Computed values

With HISS, we obtain for Ge2 Nb1 O6 Y1 (Amm2, no. 38) a computed minimum direct energy gap of 4.828 eV. Calculations on InGa2Te2Se (Cm) with HSE06+D3 yield a computed minimum direct energy gap of 1.776 eV. Calculations on the (0 1 0) surface plane of S1 Se1 Zr1 (Pnma, no. 62) (7.7 Å film) with TASK yield a computed minimum direct energy gap of 1.657 eV. Calculations on the (1 1 0) surface plane of Rb$_2$AgRhCl$_6$ (rubidium silver rhodium chloride) (Fm$\bar{3}$m, no. 225) (10.5 Å film) with vdW-DF yield a computed minimum direct energy gap of 0.235 eV. Calculations on the (0 1 0) surface plane of Sc$_2$InAl$_2$N$_5$ (scandium indium aluminum nitride) (Imm2, no. 44) (6.6 Å film) with HSE12 yield a computed minimum direct energy gap of 3.085 eV. With HSE06, we obtain for the (1 0 0) surface plane of Mg$_2$HgZnSe$_4$ (magnesium mercury zinc selenide) (I$\bar{4}$2m, no. 121) (5.9 Å film) a computed minimum direct energy gap of 1.489 eV. Calculations on a sheet of Mg1 Mo1 O6 Te1 (P2$_1$2$_1$2, no. 18) (2 layers) with HISS+SOC yield a computed minimum direct energy gap of 4.885 eV and a m$_h$* (harmonic average over directions) of 2.822 mₑ. With HSE06, we obtain for Cs$_3$ReO$_4$ (cesium rhenium oxide) (I$\bar{4}$2m, no. 121) a computed minimum direct energy gap of 3.309 eV. Calculations on the (1 0 0) surface plane of Hf2 N2 Se1 (Immm, no. 71) (7.1 Å film) with HSE06 yield a computed minimum direct energy gap of 2.175 eV. In experiments on bulk BiOCl (P4/nmm), the smallest direct gap is 3.5 eV (298 K, optical absorption). With PBE0@PBE, we obtain for a sheet of tetragonal BiOCl (P4/nmm) (2 layers) a computed minimum direct energy gap of 5.049 eV. Calculations on the (1 1 0) surface plane of disilicon carbide (I4$_1$/amd, no. 141) (4.6 Å film) with BLYP (remark: doubtful: the gap is so narrow that the bands may be crossed or inverted) yield a computed minimum direct energy gap of 0.287 eV. Calculations on the (11$\bar{2}$0) surface plane of Cs-Li-Tl-Bi compound CsLiTlBi (R3m, no. 160) (4.9 Å film) with HSE06 yield a computed minimum direct energy gap of 1.426 eV.